Crystal, Symmetry, Case, Method, Remark, Result, lab value
In5GaAlSb7, R3m, -, vdW-DF-cx, doubtful: it includes the strain energy of another functional's geometry, E_form 0.00 eV/atom, -
Pt2TiTa, "P4/mmm, #123", in the unit cell of TaTiRu2, DFT (r2SCAN), -, density of electronic states g(E) within roughly 0.2 eV on either side of the Fermi level 1.190 states/eV per atom; average electron speed at the Fermi level 4.318 10⁵ m/s, -
PuNi2Si2, I4/mmm, -, DFT-PBEsol, -, density of electronic states g(E) within roughly 0.4 eV on either side of the Fermi level 1.712 states/eV per atom; largest local magnetic moment (spin contribution) 4.693 μ_B, -
RuVTa6, "I4/mmm, #139", -, SCAN+rVV10, -, density of electronic states g(E) within roughly 0.2 eV on either side of the Fermi level 0.931 states/eV per atom, -
TaYO4, "P-4m2, #115", pressure: 10 GPa, WC, doubtful, electron band mass 0.64 m_0, -
GaBN2, "P-6m2, #187", pressure: 1 GPa, DSH, -, calculated min. direct gap 3.877 eV, -
MnVSrP2, "I-4m2, #119", -, hybrid DFT (HSE06), doubtful, calculated VBM–CBM gap 0.00 eV, -
AlKTe2, "I4/mcm, #140", -, AM05, doubtful: it includes the strain energy of another functional's geometry, E_form -0.80 eV/atom, -
C4H2N4S4, "C2/c, #15", -, DD-RSH-CAM, -, calculated min. direct gap 6.151 eV, -
beta-SnSe, "Cmcm, #63", -, DFT (LDA), doubtful: it includes the strain energy of another functional's geometry, E_form -0.41 eV/atom, "formation enthalpy = -94.5 kJ/mol (β, 298 K)"
Ag2InAlSSe3, P1, -, PET-OMAD-S (machine-learned potential), without LO-TO splitting, highest-frequency Γ mode without LO–TO splitting 400 cm-1, -
InIr4Y2Ge3, "P-4m2, #115", -, hybrid DFT (HSE06), -, calculated VBM–CBM gap 0.00 eV, -
Cs2AuBi, Cmcm, -, hybrid DFT (HSE06), -, calculated VBM–CBM gap 1.30 eV, -
SnSi3S8, "C2, #5", in the unit cell of SnSi3Se8, hybrid DFT (HSE06), -, calculated VBM–CBM gap 3.46 eV, -
AlSc2BN4, "Pm, #6", -, DFT (LDA), -, electron band mass 1.24 m_0, -
Pt2CoMo, "P4/mmm, #123", -, DFT-PBEsol, -, orbital moment m_orb of the most strongly magnetic element 0.022 μ_B, -
ZnMg4SSe4, "P1, #1", uniaxial strain ε = -2% along [001], hybrid DFT (HSE06), -, maximum distance from S to its first-shell neighbors 2.462 Å; ⟨ε⊥⟩ 0.667 %, -
VF3, Pm-3m, spins parallel, hybrid DFT (HSE06), -, largest local magnetic moment (spin contribution) 1.538 μ_B, -
beta-cristobalite SiO2, "I-42d, #122", -, DFT (LDA), -, electron band mass 0.64 m_0, "SiO2 (amorphous): electron mass = 0.5 m_e (film, tunnelling effective mass, thermally grown thin oxide, Fowler-Nordheim tunnelling)"
AlCoRuNb, "F-43m, #216", -, hybrid DFT (HSE06), doubtful: it includes the strain energy of another functional's geometry, E_form -0.69 eV/atom, -
Sn3AgAu4Ca2, "P-4m2, #115", -, PBEsol+U, -, density of electronic states g(E) within roughly 0.2 eV on either side of the Fermi level 0.445 states/eV per atom, -
NbS2, "Fmm2, #42", -, DFT-PBEsol, -, density of electronic states g(E) within roughly 0.2 eV on either side of the Fermi level 0.906 states/eV per atom; average electron speed at the Fermi level 2.383 10⁵ m/s, -
Sc4Sb2SiP, "P-3m1, #164", -, MACE-MPA-0 (machine-learned potential), -, E_form -0.94 eV/atom, -
NiPdIn2, Pmm2, -, r2SCAN+rVV10, -, density of electronic states g(E) within roughly 0.4 eV on either side of the Fermi level 0.387 states/eV per atom, -
PtTaSi, "P-62m, #189", -, DFT-PBEsol, -, lowest ω_opt(Γ) (< 0 if imaginary) 87.00 cm-1, -
GaAl3In4Zr8, "I4/mmm, #139", -, DFT (r2SCAN), -, density of electronic states g(E) within roughly 0.4 eV on either side of the Fermi level 0.583 states/eV per atom, -
AlSc3O6, "R3, #146", -, GW (G₀W₀@r2SCAN), -, calculated min. direct gap 7.018 eV; median optical excitation energy 10.88 eV, -
Co6AgAl2, Fmmm, -, PET-OMat-S (machine-learned potential), -, bulk modulus K 157 GPa, -
FeSc3S6, "R-3, #148", -, DFT (r2SCAN), -, GH 31.01 GPa; aggregate Young's modulus Y (VRH) 82.39 GPa; elastic stiffness coefficient c11 122.9 GPa; elastic stiffness coefficient c12 52.96 GPa; elastic stiffness coefficient c13 62.79 GPa; elastic stiffness coefficient c33 117.5 GPa, -
Sn2TiSc3N2, "P3m1, #156", -, r2SCAN+D3(BJ)-ATM, -, E_form -1.40 eV/atom, -
ZnPb3S3Se, "R3m, #160", -, DFT-PBEsol, -, E_form -0.48 eV/atom, -
B6Sb, "R-3m, #166", -, DFT-PBEsol, -, mean atomic volume 10.2 Å³/atom, -